DFT results

Within r2SCAN+rVV10, Be+Hf co-substituted rocksalt AlN (cation-site fractions: 25% Be, 25% Hf) (no applied stress, one SQS realization with cell contents Al24Be12Hf12N48) is found to have an effective coordination number of Al of 5.5, a mean bond length of Al of 2.038 Å, an effective coordination number of Hf of 5.7, a mean bond length of Hf of 2.151 Å, an effective coordination number of Be of 3.0 and a mean bond length of Be of 1.714 Å.
Within r2SCAN+rVV10, polar orthorhombic (Pca21) Hf0.5Zr0.5O2 with Al on 12.5% of the cation sites and compensating vacancies on 3.12% of the O sites (clamped to the polar phase's (111) plane at 0% biaxial strain, in its own lowest orientation, one quasi-random Hf14Zr14Al4O62 cell) (remark: the best-oriented polar phase is strongly distorted) is found to have an effective coordination number of Al of 5.0, a mean bond length of Al of 1.891 Å, an effective coordination number of Hf of 6.4, a mean bond length of Hf of 2.114 Å, an effective coordination number of Zr of 6.3 and a mean bond length of Zr of 2.129 Å.
Within r2SCAN+rVV10, Mg+Hf co-substituted rocksalt Al0.75Sc0.25N (cation-site fractions: 4.17% Mg, 4.17% Hf) (no applied stress, one SQS realization with cell contents Al32Sc12Hf2Mg2N48) is found to have an effective coordination number of Al of 5.9, a mean bond length of Al of 2.067 Å, an effective coordination number of Sc of 5.9, a mean bond length of Sc of 2.162 Å, an effective coordination number of Mg of 5.9 and a mean bond length of Mg of 2.174 Å.
Within r2SCAN+rVV10, monoclinic HfO2 (P21/c) alloyed with Al and Mo at 12.5% and 6.25% of the metal sites, respectively (no applied stress, one SQS realization with cell contents Hf26Al4Mo2O64) is found to have an effective coordination number of Al of 4.9, a mean bond length of Al of 1.899 Å, an effective coordination number of Hf of 6.5, a mean bond length of Hf of 2.112 Å, an effective coordination number of Mo of 5.2 and a mean bond length of Mo of 1.905 Å.
layered hexagonal (held flat) Al0.67Sc0.33N with Hf on 4.17% of the cation sites and C on 4.17% of the anion sites (stress-free, one quasi-random Al30Sc16Hf2C2N46 cell) was studied in r2SCAN+rVV10, where its effective coordination number of Al equals 4.5, its mean bond length of Al equals 1.983 Å, its effective coordination number of Sc equals 4.8, its mean bond length of Sc equals 2.117 Å, its effective coordination number of Hf equals 4.9 and its mean bond length of Hf equals 2.109 Å.
monoclinic (P21/c) ZrO2 with Al on 12.5% of the cation sites and compensating vacancies on 3.12% of the O sites (clamped to the polar phase's (111) plane at +2% biaxial strain, in its own lowest orientation, one quasi-random Zr28Al4O62 cell) was studied in r2SCAN+rVV10, where its effective coordination number of Al equals 5.3, its mean bond length of Al equals 1.914 Å, its effective coordination number of Zr equals 6.4, its mean bond length of Zr equals 2.132 Å, its effective coordination number of O equals 3.2 and its mean bond length of O equals 2.096 Å.
Mg+Ge co-substituted rocksalt AlN (cation-site fractions: 25% Mg, 25% Ge) (no applied stress, one SQS realization with cell contents Al24Mg12Ge12N48) was studied in r2SCAN+rVV10, where its effective coordination number of Al equals 5.9, its mean bond length of Al equals 2.041 Å, its effective coordination number of Ge equals 5.8, its mean bond length of Ge equals 2.015 Å, its effective coordination number of Mg equals 5.9 and its mean bond length of Mg equals 2.140 Å.
layered hexagonal (held flat) AlN with B on 8.33% of the cation sites and Y on 8.33% of the cation sites (stress-free, one quasi-random Al40B4Y4N48 cell) was studied in r2SCAN+rVV10, where its effective coordination number of Al equals 4.3, its mean bond length of Al equals 1.936 Å, its effective coordination number of B equals 2.9, its mean bond length of B equals 1.560 Å, its effective coordination number of Y equals 4.5 and its mean bond length of Y equals 2.185 Å.